First-principles data

[DFT-r2SCAN] MoTiCN (R3m, rhombohedral), pressure: 7.5 GPa: volume = 9.8 Å³ per atom
[DFT-r2SCAN] Zn2Pt5Cu (I4/mmm, tetragonal): volume = 14.4 Å³ per atom
[PET-MAD-S 1.6 (machine-learned potential)] Sr2Lu2Cu2Se3S3 (Cm, monoclinic), uniaxially strained by +3% along [010]: volume = 22.7 Å³ per atom
[DFT-HSE06] LaScIn4 (P6/mmm): volume = 25.5 Å³ per atom
[SevenNet-l3i5 (machine-learned potential)] Mo2Co5NiAl4 (I4/mmm): volume = 12.4 Å³ per atom
[DFT-PBEsol] Cs4Zn4AsP3 (Imm2, orthorhombic): volume = 28.0 Å³ per atom
[GAM] Pb2AlTaO6 (Fm-3m, cubic): volume = 12.6 Å³ per atom
[DFT-HSE06] LiCuGa2SeS3 (Cm, monoclinic): volume = 20.0 Å³ per atom
[DFT-HSE06] Al4NPAs2 (P-42m, tetragonal), +1% equibiaxial strain in (001): volume = 18.6 Å³ per atom
[OFR2] ordered Ba0.5Sr0.5As (P-6m2, hexagonal): volume = 32.7 Å³ per atom
[DFT-PBEsol] Zr2Co2Zn (C2/m, monoclinic): volume = 15.2 Å³ per atom
[rSCAN] NbCoSi (F-43m, cubic), uniaxially strained by +4.5% along [111]: volume = 14.9 Å³ per atom
[rMS-RPBEl] NbWIr6 (P-6m2, hexagonal): volume = 14.4 Å³ per atom
[DFT-PBEsol] Fr2CuAgTiS4 (C222, orthorhombic), uniaxially strained by +2% along [010]: volume = 26.3 Å³ per atom
[HSE06+D3(BJ)] CdI2-type ZrTe2: volume = 27.7 Å³ per atom
[PET-OMat-S (machine-learned potential)] ordered Ba0.5Sr0.5Te (P4/mmm, tetragonal), uniaxially strained by +1% along [001]: volume = 41.8 Å³ per atom